Simulation summary

compound & system & functional & remark & result \\
\hline
the reaction Al(CH3)Br2* → AlBr2* + CH3* on Al-terminated γ-TiAl(110) & - & r2SCAN+rVV10//rev-vdW-DF2 & the same calculation in rev-vdW-DF2 missed its lab check; the slab's lower magnetic state isn't used & activation barrier from the adsorbed reactant 0.32 eV; energy of the transition state relative to the gas-phase reactant -1.61 eV \\
amorphous In-Ga-Zn oxide (In:Ga:Zn = 1:1:4) & Zn atom (neighbours O at 1.87, 1.97 and 1.97 Å; H at 1.68 Å; nearest metal In at 2.66 Å; 1.68 Å from the defect) at interstitial H (charge -1; as H on metal; nearest metals Zn at 1.7 Å, In at 1.8 Å, Zn at 2.6 Å, Ga at 3.2 Å and Zn at 3.2 Å) & DFT (r2SCAN) & not checked against measurements; a learned potential made the glass; usually not the lowest form at this charge; without the cell's charged background, about 0.2 eV higher per unit of positive charge; with the core hole its sign may differ & initial-state Zn 1s binding-energy shift (relative to its element's mean in the defect-free film) 0.36 eV; initial-state Zn 1s binding-energy shift (relative to the same atom without the defect) 0.37 eV \\
SiHMe3 adsorbed on β-Si3N4(0001) with 6.0 NH2 and 6.0 NH per nm² & coverage 0.67 per nm², intact & ωB97M-V//r2SCAN+rVV10 & not checked against measurements & adsorption energy (negative if bound) -0.44 eV \\
MoI$_{4}$* + SiI$_{3}$* → MoI$_{3}$* + SiI$_{4}$* on Mo$_{5}$Si$_{3}$(110) (Si termination) & - & rev-vdW-DF2 & close to its periodic image, so may depend on the cell's size; the saddle is only one stage's, and another may be higher; DFT didn't follow the whole path & Mo-I distance in the transition state (breaking bond) 2.79 Å; I-Si distance in the transition state (forming bond) 2.97 Å; magnitude of the transition state's imaginary frequency (rigid slab) 12 cm-1; net Bader charge on the adsorbate in the transition state -0.79 e; zero-point correction to the forward barrier -0.02 eV \\
SiC_ad → C$_{ad}$ + Si_ad on the (211) surface of Ir & - & harmonic transition-state theory on RPBE//rev-vdW-DF2 & - & log10 of the forward rate constant in s⁻¹ (200 °C) 10.0; log10 of the forward rate constant in s⁻¹ (300 °C) 10.6; log10 of the forward rate constant in s⁻¹ (400 °C) 11.0; log10 of the backward rate constant in s⁻¹ (300 °C, per site at unit coverages) 2.8 \\
bilayer of H-MoSTe (S-Mo-Te from the bottom) on WSe2 in AbA AbA stacking & site letters run upward, cations lowercase and anions uppercase, layers constrained to equal in-plane lattice constants & rev-vdW-DF2 & not checked against measurements & electrostatic potential step (vacuum above minus below) 1362.9 mV \\
amorphous InGaZnO$_{4}$ with a low mass density of 5.24 g cm⁻³ & Ga atom (bonded to 4 O; to 5 O without the defect; 2.81 Å from the defect) at interstitial H (charge -1; as H on metal; nearest metals Ga at 1.5 Å, Zn at 2.7 Å, Ga at 2.8 Å, Ga at 3.0 Å and In at 3.0 Å) & LAK on r2SCAN geometries & such values missed their lab check; a learned potential made the glass; usually not the lowest form at this charge & quadrupole coupling C_Q of ⁷¹Ga 22.6 MHz \\
Ru(C6H6)(chd) adsorbed on Ru(0001) precovered with 3.8 NH per nm² & 1.59 nm² cell, chd: 1,3-cyclohexadiene & rev-vdW-DF2 & this method missed its lab check on clean surfaces & adsorption energy (negative if bound) -1.14 eV; change in adsorption energy from the clean surface (positive if weaker) 0.62 eV \\